Ga1 In1 O4 Zn1 (space group P2/m), vacant zinc site neighboring a tungsten-for-indium substitution, Ga and Zn ordered in rows, charge 0, spin 1/2, on the In site with 6 O at a mean 2.19 Å, about C1 symmetry, nucleus: In with 6 O at 2.15 to 2.23 Å, 3.34 Å from the atom with the most spin by PBEsol on HSE06 geometries (remark: sensitive to the k-mesh) => ¹¹⁵In nuclear quadrupole coupling constant 201 MHz, net spin within the atom's Voronoi cell 0.025 electrons
bixbyite In₂O₃, fluorine interstitial defect neighboring a molybdenum-for-indium substitution, charge +1, spin 1/2, on the In site with 6 O at a mean 2.19 Å, about C1 symmetry, nucleus: In with 6 O at 2.16 to 2.25 Å, 3.42 Å from the atom with the most spin by DD-PBE0 on HSE06 geometries => ¹¹⁵In nuclear quadrupole coupling constant 171 MHz, net spin within the atom's Voronoi cell 0.006 electrons